First-principles data

- AgGaSeTe (No. 24): HSE06 calculated Eg^dir 1.291 eV